When the etch step F(g) → F (on its neighbour Si), with the surface's Si-Si parted (the first reaction of F• near the C-Si back bond of (*Si)2CF2; once the site has reacted with 1 F2; C in place of the reacting Si atom) on Si(100)-(2×1), with one F on each dimer atom (1.18 nm² cell) is calculated with r²SCAN+rVV10 (remark: the path was followed in a higher electronic state), the ZPVE correction to ΔE_rxn (product relative to separated reactants) is 0.05 eV.
We ran r²SCAN+rVV10 on the etch step (*Ge)2GeCl2 → the surface without it + GeCl2(g) (GeCl2 leaving; once the site has reacted with 1 HCl) on (2×1)-reconstructed Ge(100) surface with each dimer atom capped by a single H (in-plane cell area of 1.28 nm²) and found that its zero-point correction to the reaction energy to the separated products is -0.07 eV.